## amorphous Si oxynitride with 32% N
r2SCAN+rVV10 results
remark: a learned potential made the glass; this method failed its lab check; its conductivities tend to be low
Allen-Feldman thermal conductivity at 300 K: 1.05 W/(m K)
thermal diffusivity at 300 K: 0.573 mm²/s

## amorphous Ga2O3-Al2O3-SnO2 (molar ratio 61.3:27.4:11.3)
r2SCAN+rVV10 results
remark: a learned potential made the glass; this method failed its lab check; its conductivities tend to be low
Allen-Feldman thermal conductivity at 300 K: 0.971 W/(m K)
thermal diffusivity at 300 K: 0.375 mm²/s

## amorphous Hf0.84Zr0.16O2
r2SCAN+rVV10 results
remark: a learned potential made the glass; this method failed its lab check; its conductivities tend to be low
Allen-Feldman thermal conductivity at 300 K: 0.877 W/(m K)
thermal diffusivity at 300 K: 0.344 mm²/s

## amorphous Si0.72Y0.21Al0.07O0.38N0.98
r2SCAN+rVV10 results
remark: a learned potential made the glass; this method failed its lab check; its conductivities tend to be low
Allen-Feldman thermal conductivity at 300 K: 0.984 W/(m K)
thermal diffusivity at 300 K: 0.472 mm²/s

## amorphous La2O3-doped Al2O3 (23 mol% La2O3)
r2SCAN+rVV10 results
remark: a learned potential made the glass; this method failed its lab check; its conductivities tend to be low
Allen-Feldman thermal conductivity at 300 K: 1.01 W/(m K)
thermal diffusivity at 300 K: 0.443 mm²/s

## amorphous Si0.88C0.07H0.05 (2.243 g/cc)
r2SCAN+rVV10 results
remark: a learned potential made the glass; this method failed its lab check; its conductivities tend to be low
Allen-Feldman thermal conductivity at 300 K: 0.724 W/(m K)
thermal diffusivity at 300 K: 0.433 mm²/s

## amorphous Al2O3-ZrO2-HfO2 (molar ratio 29.9:49.4:20.8)
r2SCAN+rVV10 results
remark: a learned potential made the glass; this method failed its lab check; its conductivities tend to be low
Allen-Feldman thermal conductivity at 300 K: 1.02 W/(m K)
thermal diffusivity at 300 K: 0.402 mm²/s

## amorphous PbO-doped Ta2O5 (18.2 mol% PbO)
r2SCAN+rVV10 results
remark: a learned potential made the glass; this method failed its lab check; its conductivities tend to be low
Allen-Feldman thermal conductivity at 300 K: 0.617 W/(m K)
thermal diffusivity at 300 K: 0.291 mm²/s

## amorphous S50Te45As5
r2SCAN+rVV10 results
remark: a learned potential made the glass; this method failed its lab check; its conductivities tend to be low
Allen-Feldman thermal conductivity at 300 K: 0.144 W/(m K)
thermal diffusivity at 300 K: 0.114 mm²/s

## amorphous AlN
r2SCAN+rVV10 results
remark: a learned potential made the glass; this method failed its lab check; its conductivities tend to be low
Allen-Feldman thermal conductivity at 300 K: 1.67 W/(m K)
thermal diffusivity at 300 K: 0.716 mm²/s

## amorphous In2O3-Al2O3-SnO2-ZnO (molar ratio 38.7:29.4:18.5:13.4)
r2SCAN+rVV10 results
remark: a learned potential made the glass; this method failed its lab check; its conductivities tend to be low
Allen-Feldman thermal conductivity at 300 K: 0.789 W/(m K)
thermal diffusivity at 300 K: 0.319 mm²/s

## amorphous Zr74Hf20Si6 oxide
r2SCAN+rVV10 results
remark: a learned potential made the glass; this method failed its lab check; its conductivities tend to be low
Allen-Feldman thermal conductivity at 300 K: 0.940 W/(m K)
thermal diffusivity at 300 K: 0.376 mm²/s